First-principles data

Cs$_{2}$CuInCl$_{6}$ (space group R3m, rhombohedral) was studied in rev-vdW-DF2, where its energy above competing phases equals 17 meV/atom.
YAsS (space group Pnma, orthorhombic) was studied in DFT (r2SCAN), where its formation energy equals -1.79 eV per atom.
Ti2MoP2H2 (space group R-3m) was studied in DFT (r2SCAN), where its density equals 5.27 g/cm³, its cohesive energy equals 4.54 eV/atom and its states at Fermi level equals 0.301 per eV per atom.
Within DFT (r2SCAN), LaYRh6H2 (space group Fm-3m) is found to have a volume of 13.8 Å³ per atom.
Rb2PtAs2 (space group Cmcm) was studied in r2SCAN+rVV10, where its static dielectric constant equals 11.3.
La$_{2}$Cu (space group I4/mmm, tetragonal) was studied in DFT (r2SCAN), where its volume equals 29.8 Å³ per atom.
SrCuH (space group Cmcm, orthorhombic) (element: Cu) was studied in DFT (r2SCAN), where its mean screening shift of Cu 2p3/2 equals 0.34 eV.
LiIrO$_{3}$ (space group R3c, rhombohedral) was studied in DFT (r2SCAN), where its volume equals 9.6 Å³ per atom.
Within rev-vdW-DF2, Zr$_{5}$Te$_{2}$ (space group I4/mmm, tetragonal) is found to have a volume of 24.3 Å³ per atom.
Within r2SCAN+rVV10, Ca$_{2}$ZnGa$_{2}$ (space group Cmcm, orthorhombic) is found to have a net magnetic moment of 0.00 μB per atom.
CaSn (space group Cmcm, orthorhombic) was studied in DFT (r2SCAN), where its least plasma energy over polarisations equals 2.29 eV, its share of sunlight that a flat surface absorbs equals 59 %, its plasmonic quality −ε1/ε2 at 532 nm equals 0.00, its reflectance at 532 nm equals 46 %, its transmittance of daylight through a film 10 nm thick equals 23 % and its contrast of the reflectance between polarisations at 532 nm equals 28 points.
Li$_{3}$Pb (space group Fm$\bar{3}$m, cubic) was studied in DFT (r2SCAN), where its formation energy equals -0.39 eV per atom.